Task: estimate the DFT (r2SCAN) result for NbAuZnGa in Pmmm.
Answer: E_f -0.27 eV atom⁻¹

Task: estimate the DFT (r2SCAN) result for AgZnAl2 in P2/m.
Answer: calculated bandgap 0.00 eV

Task: estimate the DFT (r2SCAN) result for HfCoCu in Cmcm.
Answer: hafnium 5d occupation number per atom 3.2, normalized first moment of the occupied Hf 5d projected density of states about EF -2.40 eV, cobalt 3d occupation number per atom 8.0, normalized first moment of the occupied Co 3d projected density of states about EF -1.55 eV, copper 3d occupation number per atom 9.7 and normalized first moment of the occupied Cu 3d projected density of states about EF -3.36 eV

Task: estimate the r2SCAN+rVV10 result for C10H8N6 in P21/c.
Answer: E_f 0.09 eV atom⁻¹

Q: What does DFT (r2SCAN) give for MoCr2Ni9 in P4/mmm?
A: The net spin moment is 0.53 μB/atom.

Q: What does DFT (r2SCAN) give for IrZn2 in P4/mmm?
A: The width of the hyperbolic frequency range is 0.00 eV and the mean imaginary part of the interband dielectric function from 800 to 2500 nm is 19.

Task: estimate the r2SCAN + spin-orbit coupling result for C14H32Br6P2Se in P-1.
Answer: spin splitting of the valence band 0.00 meV, spin-splitting coefficient αVB 0.00 eV Å, conduction-band spin splitting Δc 0.00 meV and conduction-band spin-splitting constant α 0.00 eV Å

Task: estimate the DFT (r2SCAN) result for Ba2TiTaS6 in R-3m.
Answer: energy above the convex hull 30 meV per atom, cohesive energy Ec 5.30 eV atom⁻¹, calculated density 4.97 g/cm³ and formation energy per atom including spin-orbit coupling -1.850 eV atom⁻¹

Task: estimate the DFT (r2SCAN) result for NaSnVO5 in C2/c.
Answer: electron effective mass me* at 6° from c 0.95 m_0, electron effective mass along b 1.2 m_0 and electron effective mass at 6° from the normal to the bc plane 1.9 m_0

Task: estimate the DFT (r2SCAN) result for Mg5CrSe6 in C2/m.
Answer: hole effective mass along [010] 0.84 m_0, hole effective mass at 18° from the normal to the ab plane 1.4 m_0 and hole effective mass at 18° from the a axis 20 m_0

Task: estimate the DFT (r2SCAN) result for RhSbO4 in Cmmm.
Answer: rhodium electric field gradient (Vzz) -2.60 ×10²¹ V/m², EFG asymmetry parameter η at the Rh site 0.10, antimony electric field gradient (Vzz) -11.2 ×10²¹ V/m², EFG asymmetry parameter η at the Sb site 0.89, absolute value of the nuclear quadrupole coupling constant of antimony 147 MHz and highest Sb NQR frequency 39.7 MHz

Task: estimate the DFT (r2SCAN) result for RbPb2P5O15 in Pc.
Answer: effective hole mass mh along the reciprocal axis a* 2.1 m_0, mh* along c 3.5 m_0 and hole effective mass along [010] 28 m_0